Calculated properties

With G0W0@r2SCAN, we obtain for Sc<sub>4</sub>SbS<sub>3</sub> in P6<sub>3</sub>/mmc a hot-electron lifetime at 2 eV (G0W0) of 3.1 fs, a G0W0 electron inelastic scattering length at 2 eV of 0.64 nm, a G0W0 electron inelastic scattering length at 5 eV of 0.4 nm, a G0W0 hole lifetime at 2 eV of 5.6 fs and a hole IMFP at 2 eV (G0W0) of 3.4 nm.
Calculations on Zr3Se4 in Cmmm with G0W0@r2SCAN yield a hot-electron lifetime at 2 eV (G0W0) of 2.6 fs, a G0W0 electron inelastic scattering length at 2 eV of 0.8 nm, a G0W0 electron inelastic scattering length at 5 eV of 0.8 nm, a G0W0 hole lifetime at 2 eV of 4.2 fs and a hole IMFP at 2 eV (G0W0) of 2.34 nm.
Calculations on ZrMoAl in Amm2 with G0W0@r2SCAN yield a hot-electron lifetime at 2 eV (G0W0) of 6.5 fs, a G0W0 electron inelastic scattering length at 2 eV of 1.13 nm, a G0W0 electron inelastic scattering length at 5 eV of 0.3 nm, a G0W0 hole lifetime at 2 eV of 4.5 fs and a hole IMFP at 2 eV (G0W0) of 0.7 nm.
With G0W0@r2SCAN, we obtain for Y<sub>2</sub>Se in R-3m (start: r²SCAN) a hot-electron lifetime at 2 eV (G0W0) of 3.11 fs, a G0W0 electron inelastic scattering length at 2 eV of 1.1 nm, a G0W0 hole lifetime at 2 eV of 2.3 fs, a hole IMFP at 2 eV (G0W0) of 0.7 nm and a G0W0 electron inelastic scattering length at 5 eV of 0.4 nm.
Calculations on K<sub>5</sub>Sb<sub>2</sub>P<sub>2</sub> in C2/m with G0W0@r2SCAN yield a hot-electron lifetime at 2 eV (G0W0) of 3.6 fs, a G0W0 electron inelastic scattering length at 2 eV of 1.1 nm, a G0W0 electron inelastic scattering length at 5 eV of 0.5 nm, a G0W0 hole lifetime at 2 eV of 1.2 fs and a hole IMFP at 2 eV (G0W0) of 0.2 nm.
With G0W0@r2SCAN, we obtain for NbMo<sub>3</sub> in Fm-3m a hot-electron lifetime at 2 eV (G0W0) of 15.8 fs, a G0W0 electron inelastic scattering length at 2 eV of 7.5 nm, a G0W0 electron inelastic scattering length at 5 eV of 1.5 nm, a G0W0 hole lifetime at 2 eV of 10.0 fs and a hole IMFP at 2 eV (G0W0) of 4.7 nm.
Calculations on Ir2TiAl in I4/mmm with G0W0@r2SCAN yield a hot-electron lifetime at 2 eV (G0W0) of 6.9 fs, a G0W0 electron inelastic scattering length at 2 eV of 1.9 nm, a G0W0 electron inelastic scattering length at 5 eV of 1.2 nm, a G0W0 hole lifetime at 2 eV of 12.6 fs and a hole IMFP at 2 eV (G0W0) of 5.7 nm.
With G0W0@r2SCAN, we obtain for In<sub>2</sub>SbSe in P4/mmm a hot-electron lifetime at 2 eV (G0W0) of 12.3 fs, a G0W0 electron inelastic scattering length at 2 eV of 11.6 nm, a G0W0 electron inelastic scattering length at 5 eV of 2.7 nm, a G0W0 hole lifetime at 2 eV of 7.9 fs and a hole IMFP at 2 eV (G0W0) of 6.0 nm.
With G0W0@r2SCAN, we obtain for SrAg2Bi2 in P4/nmm a hot-electron lifetime at 2 eV (G0W0) of 18.6 fs, a G0W0 electron inelastic scattering length at 2 eV of 8.7 nm, a G0W0 electron inelastic scattering length at 5 eV of 1.3 nm, a G0W0 hole lifetime at 2 eV of 6.4 fs and a hole IMFP at 2 eV (G0W0) of 3.4 nm.
With G0W0@r2SCAN, we obtain for Zr<sub>4</sub>InC<sub>3</sub> in P6<sub>3</sub>/mmc a hot-electron lifetime at 2 eV (G0W0) of 9.6 fs, a G0W0 electron inelastic scattering length at 2 eV of 3.9 nm, a G0W0 electron inelastic scattering length at 5 eV of 0.7 nm, a G0W0 hole lifetime at 2 eV of 14.1 fs and a hole IMFP at 2 eV (G0W0) of 4.8 nm.
Calculations on CaPdCd<sub>2</sub> in Pnma with G0W0@r2SCAN yield a hot-electron lifetime at 2 eV (G0W0) of 7.0 fs, a G0W0 electron inelastic scattering length at 2 eV of 2.7 nm, a G0W0 electron inelastic scattering length at 5 eV of 0.4 nm, a G0W0 hole lifetime at 2 eV of 7.8 fs and a hole IMFP at 2 eV (G0W0) of 2.7 nm.
Calculations on SrRhAl<sub>4</sub> in Pmma with G0W0@r2SCAN yield a hot-electron lifetime at 2 eV (G0W0) of 13.63 fs, a G0W0 electron inelastic scattering length at 2 eV of 6.0 nm, a G0W0 electron inelastic scattering length at 5 eV of 1.1 nm, a G0W0 hole lifetime at 2 eV of 6.1 fs and a hole IMFP at 2 eV (G0W0) of 2.0 nm.